Simulation summary

Ru(0001) (clean surface), surface Ru atom (bonded to 9 Ru, and to Cl of the adsorbate; level with the adsorbate-free surface's top heavy atom; one of 6 alike) beside reacted WCl5 (split into Cl3W (on Ru) and 2 × Cl (on Ru)), areal coverage of 0.99 per square nanometer
functional: r2SCAN+rVV10
remark: other products may be lower
length of the shortest ruthenium–ruthenium bond: 2.56 angstrom
longest Ru–Ru bond length: 2.74 angstrom
length of the Ru-Cl bond to the adsorbed species: 2.51 angstrom